{"compound": "Cu on Si's site near the interface of pseudomorphic Si0.75Ge0.25 on Si(001)", "system": "2.0 Å on the Si side of interface 1, site bonded to 4 Si atoms", "method": "HSE06", "remark": "one site in one model", "total spin moment in charge state -3 [μB]": 0.00, "shortest bond distance from the Cu atom, to a neighbouring Si, charge state -3 [angstrom]": 2.247, "IAO charge of the Cu atom, charge state -3 [e]": 0.65}
{"compound": "Sb-substituted Si dangling-bond site (two Si and one O back-bonds) near the Al2O3/Si(001) interface", "system": "0.6 Å from the bottom Al2O3/Si(001) interface (interface 2), on the Si side", "method": "HSE06", "remark": "one site in one model", "total spin moment in charge state 0 [μB]": 0.00, "shortest bond distance from the Sb atom, to a neighbouring O, charge state 0 [angstrom]": 2.231, "IAO charge of the Sb atom, charge state 0 [e]": 0.56}
{"compound": "one Cl atom on suspended single-layer hexagonal BN containing a one-ring (six-atom) vacancy with 6 edge atoms each passivated by a single H", "system": "in its as-landed position", "method": "RPBE-D3(0) on r2SCAN+rVV10 geometries", "net spin moment [μB]": 1}
{"compound": "Al-on-Hf substitutional defect near the amorphous HfO2/amorphous Al2O3 heterointerface", "system": "interface 2, depth 5.5 Å into a-HfO2, 6 oxygen neighbors", "method": "HSE06", "remark": "one site in one model", "total spin moment in charge state +1 [μB]": 0.00, "shortest bond distance from the Al atom, to a neighbouring O, charge state +1 [angstrom]": 1.834, "IAO charge of the Al atom, charge state +1 [e]": 1.20}
{"compound": "one P atom on suspended monolayer hexagonal BN with a tetravacancy of one N and its three bonded neighbours", "system": "deepest site", "method": "rev-vdW-DF2 on r2SCAN+rVV10 geometries", "remark": "bonds of the sheet break open", "net spin moment [μB]": 1}
{"compound": "O interstitial near the o-Hf0.5Zr0.5O2(100)/a-SiO2 interface", "system": "1.0 Å from interface 2 in a-SiO2, bonded to 1 O for q = +2 and to 1 Hf + 1 Si for q = -2", "method": "HSE06", "remark": "one site in one model; the defect moves or rebonds away from this site; its depth differs with its charge", "total spin moment in charge state +2 [μB]": 2, "d_min of the O atom (bond to O, q = +2) [angstrom]": 1.189, "IAO charge of the O atom, charge state +2 [e]": -0.03, "max. Hirshfeld spin per atom (O, q = +2) [μB]": 1.02}
{"compound": "Al vacancy in the interfacial region of pseudomorphic Al0.5Ga0.5N on GaN(0001)", "system": "4.1 Å into Al0.5Ga0.5N from interface 1, Ga-face (0001) GaN against Al0.5Ga0.5N, site bonded to 4 N", "method": "HSE06", "remark": "one site in one model", "total spin moment in charge state -3 [μB]": 0.00, "minimum nitrogen–nitrogen separation across the vacancy in the -3 charge state [angstrom]": 3.55}
{"compound": "oxygen vacancy with incorporated hydrogen near the interface between amorphous ZrO2 and the amorphous SiO2 beneath it", "system": "d_int = 0.3 Å (in a-ZrO2, from interface #1)", "method": "HSE06", "remark": "one site in one model; the passivant doesn't stay bonded at the defect", "total spin moment in charge state +3 [μB]": 0.00, "shortest bond distance from the H atom, to a neighbouring O, charge state +3 [angstrom]": 0.974, "IAO charge of the H atom, charge state +3 [e]": 0.39}
{"compound": "As vacancy–F complex in the interface region of Al2O3 on the As-terminated (001) surface of In0.5Ga0.5As", "system": "top interface Al2O3/In0.5Ga0.5As(001) with As termination, no. 1, 1.1 Å on the In0.5Ga0.5As side", "method": "HSE06", "remark": "one site in one model", "total spin moment in charge state 0 [μB]": 0.00, "shortest bond distance from the F atom, to a neighbouring Al, charge state 0 [angstrom]": 1.676, "IAO charge of the F atom, charge state 0 [e]": -0.57}
{"compound": "Ge dangling bond (backed by two Si and one Ge) with added OH near the interface of SiO2 on relaxed Si0.25Ge0.75(001)", "system": "0.9 angstroms inside the Si0.25Ge0.75 from interface 1", "method": "HSE06", "remark": "one site in one model", "total spin moment in charge state 0 [μB]": 0.00}
{"compound": "Si vacancy near the SiO2/Si0.75Ge0.25(110) interface (Si0.75Ge0.25 strained to Si)", "system": "8.7 Å from interface 1 on the Si0.75Ge0.25 side, at a site with 3 Ge and 1 Si nearest neighbours", "method": "HSE06", "remark": "one site in one model", "total spin moment in charge state +1 [μB]": 1, "minimum germanium–germanium separation across the vacancy in the +1 charge state [angstrom]": 3.17, "max. Hirshfeld spin per atom (Si, q = +1) [μB]": 0.42}
{"compound": "interstitial H near the interface of pseudomorphic In0.5Ga0.5As on InP(001)", "system": "7.0 Å into the InP from interface 1, bonded to 1 P at charge +1, bonded to 1 In at charge -1", "method": "HSE06", "remark": "one site in one model; its depth differs with its charge", "total spin moment in charge state -1 [μB]": 0.00, "shortest bond distance from the H atom, to a neighbouring In, charge state -1 [angstrom]": 2.023, "IAO charge of the H atom, charge state -1 [e]": -0.27}
{"compound": "Ga dangling bond (backed by three N) with Si in place of the Ga near the interface of HfO2 on GaN(0001)", "system": "0.7 Å deep in GaN, interface 1, Ga-face (0001) GaN/HfO2", "method": "HSE06", "remark": "one site in one model", "total spin moment in charge state +1 [μB]": 1, "shortest bond distance from the Si atom, to a neighbouring N, charge state +1 [angstrom]": 1.785, "IAO charge of the Si atom, charge state +1 [e]": 1.11, "max. Hirshfeld spin per atom (Si, q = +1) [μB]": 0.58}
{"compound": "interstitial H near the interface of SiO2 on the polar faces of 4H-SiC", "system": "3.1 Å into a-SiO2 from interface 2 (C-face 4H-SiC(000-1)/SiO2), coordinated by 1 O in charge state +1, by 1 O in charge state -1", "method": "HSE06", "remark": "one site in one model; its rebonding leaves an atom further out short of a bond", "total spin moment in charge state +1 [μB]": 0.00, "shortest bond distance from the H atom, to a neighbouring O, charge state +1 [angstrom]": 0.957, "IAO charge of the H atom, charge state +1 [e]": 0.39}
{"compound": "one B atom on free-standing monolayer 1H-MoS2 with two S vacancies, one in each face and as close as they can be", "system": "at the transition state for passing through", "method": "HSE06-D3(BJ) on r2SCAN+rVV10 geometries", "remark": "bonds of the sheet break open", "net spin moment [μB]": 1, "magnitude of the largest atomic moment opposing the main one, in its PAW sphere [μB]": 0.11, "largest local magnetic moment (magnitude, within the PAW sphere) [μB]": 0.46, "calculated zone-center energy gap in a periodic sheet of 79 atoms [eV]": 0.85}
{"compound": "hydrogen interstitial close to the amorphous Y2O3/amorphous SiO2 interface", "system": "interface 2, 5.6 Å into a-Y2O3, charge +1: bonded to 1 O + 1 Y, charge -2: bonded to 4 Y", "method": "HSE06", "remark": "one site in one model", "total spin moment in charge state +1 [μB]": 0.00, "shortest bond distance from the H atom, to a neighbouring O, charge state +1 [angstrom]": 0.966, "IAO charge of the H atom, charge state +1 [e]": 0.35}